Simulation summary

WC run on ScFeC2 [Amm2] finished: net magnetic moment μ = 0.2 μB/atom
WC run on MnFeCoNi [Pmm2, orthorhombic], keeping the MnFePtNi lattice finished: net magnetic moment μ = 0.1 μB/atom [experiment: unstrained MnFeCoNi (fcc, Fm-3m): saturation moment per atom 0.19 μB (as-cast, not at 0 K)]
HSE run on PdFe5B2 [Immm, orthorhombic] (remark: doubtful: it relaxed to a cell whose proportions differ from the given one's by over 8%) finished: net magnetic moment μ = 1.8 μB/atom
GGA-PBEsol run on NbCo7 [Fm-3m, cubic] finished: net magnetic moment μ = 1.0 μB/atom
HSE run on Sr2ZrIrO6 [C2/m], at 4 GPa finished: net magnetic moment μ = 0.1 μB/atom
r²SCAN run on La2FeCuGe2 [P-6m2, hexagonal] finished: net magnetic moment μ = 0.5 μB/atom
GAM run on L12 Mn3Ge [Pm-3m] finished: net magnetic moment μ = 2.8 μB/atom [experiment: Mn3Ge (D0_22, I4/mmm): saturation moment per atom 0.23 μB (298 K, composition Mn3.4Ge)]
TASK run on NbMnGaC [P-6m2, hexagonal], keeping the VMnGaC lattice finished: net magnetic moment μ = 0.6 μB/atom
GGA-PBEsol run on GdYP2 [R-3m, rhombohedral], (0001) in-plane biaxial strain of -2.4% finished: net magnetic moment μ = 1.7 μB/atom
LDA run on C14H12CoN2O10 [P-1, triclinic], at 2 gigapascals finished: net magnetic moment μ = 0.1 μB/atom
GGA-PBEsol run on CoNi2Li [P4/mmm, tetragonal], keeping the CoNi2Zn lattice finished: net magnetic moment μ = 0.7 μB/atom
HSE run on TiO [F-43m, cubic] finished: net magnetic moment μ = 0.1 μB/atom
r²SCAN run on CoCrCl6 [R-3] finished: net magnetic moment μ = 0.1 μB/atom
GGA-PBEsol run on FePdF6 [R-3, rhombohedral] finished: net magnetic moment μ = 0.5 μB/atom
optB88-vdW run on V2InO6 [C2/m] finished: net magnetic moment μ = 0.1 μB/atom
HSE12s run on Co3Pd4Ni [Pmm2, orthorhombic], uniaxial [010] strain of +1% finished: net magnetic moment μ = 1.2 μB/atom
vdW-DF-C09 run on LaIrSbO6 [P312], on the lattice of LaTaSbO6 finished: net magnetic moment μ = 0.1 μB/atom
LDA run on CrFe2Ni9 [P4/mmm, tetragonal] finished: net magnetic moment μ = 0.9 μB/atom
PBEsol+SOC run on Fe7Pt2Co5 [P4/mmm, tetragonal] finished: net magnetic moment μ = 2.0 μB/atom
HSE run on Fe6Co2PtNi [P4mm, tetragonal] finished: net magnetic moment μ = 2.4 μB/atom
r²SCAN run on Sr3NiN2O [P4/mmm, tetragonal], +1.5% (001) biaxial strain, out-of-plane dimension fixed finished: net magnetic moment μ = 0.0 μB/atom
optPBE-vdW run on Sc2IrCo [P4/mmm, tetragonal], P4/mmm atomic arrangement with 67% mixed pairs finished: net magnetic moment μ = 0.1 μB/atom
SOGGA run on O [P42/mnm, tetragonal], at 8 gigapascals finished: net magnetic moment μ = 1.0 μB/atom
GGA-PBEsol run on CoNi [Pm-3m, cubic] finished: net magnetic moment μ = 1.2 μB/atom [experiment: Co0.5Ni0.5 (alloy, fcc, Fm-3m): saturation moment per atom 1.173 μB (298 K)]